DFT results

| Compound | Case | Theory | Remark | NQCC C_Q for ¹⁷O [MHz] |
|---|---|---|---|---|
| amorphous InGaZnO4 of low density (5.24 g/cm³) | O atom (bonded to 2 In and 1 Ga at 1.82 to 2.24 Å), defect-free, quenched sample 4 | HSE06 on r²SCAN geometries | such values missed their lab check; a learned potential made the glass | 5.56 |